DFT results

- RbPtPaTe3 (Cmcm): r2SCAN+rVV10 electron m* (∥ a) 6.3 m_e
- C6H10NO5P (P-1): r2SCAN+rVV10 effective mass of electrons at an angle of 12° to the crystallographic b axis 2.5 m_e, effective mass of electrons at an angle of 14° to the normal of the (100) plane 6.7 m_e, electron mass 8° off the ab-plane normal 18 m_e
- C10H6ClNO (P21/c): r2SCAN+rVV10 electron effective mass along [010] 13 m_e, electron effective mass along an axis tilted 19 degrees from [10−1] 19 m_e, electron effective mass along an axis tilted 11 degrees from [101] 48 m_e
- Li2BaGeTe3S (Cm): r2SCAN+rVV10 electron effective mass along a direction 16° from [100] 0.30 m_e, electron effective mass along [010] 0.37 m_e, electron mass 16° off the ab-plane normal 0.40 m_e
- Tl4Y3US8 (R-3m): r2SCAN+rVV10 m_e* (∥ ab) 1.4 m_e, conduction-band effective mass along c 0.68 m_e
- Mn(N2H5)Cl3·2H2O (P21/c): r2SCAN+U+rVV10 electron effective mass perpendicular to the bc plane 0.51 m_e, conduction-band effective mass along c 0.62 m_e, electron effective mass along [010] 0.82 m_e
- Fr2Ga2As2O (C2/m): r2SCAN+rVV10 electron effective mass along [010] 0.12 m_e, electron effective mass along a direction 13° from [100] 0.47 m_e, electron mass 13° off the ab-plane normal 2.7 m_e
- AgP3O8 (C2/m): DFT-r2SCAN electron effective mass along an axis tilted 9 degrees from [10−1] 0.46 m_e, electron effective mass along [010] 0.57 m_e, electron effective mass along an axis tilted 10 degrees from [101] 0.70 m_e
- C8H16Mn3N6O16 (P-1): r2SCAN+U+rVV10 electron effective mass along an axis tilted 17 degrees from [10−1] 4.8 m_e, electron effective mass along an axis tilted 13 degrees from [101] 8.4 m_e, effective mass of electrons at an angle of 5° to the crystallographic b axis 31 m_e
- KCoCrF6 (P-1): r2SCAN+U effective mass of electrons in the [01−1] direction 0.89 m_e
- HTeO3 (Pna21): r2SCAN+rVV10 conduction-band effective mass along c 2.2 m_e, electron m* (∥ a) 16 m_e, electron effective mass along [010] 23 m_e
- C38H12F10N4 (P-1): r2SCAN+rVV10 electron effective mass at 9° from the normal to the ac plane 0.77 m_e, electron effective mass along a direction 5° from [100] 7.6 m_e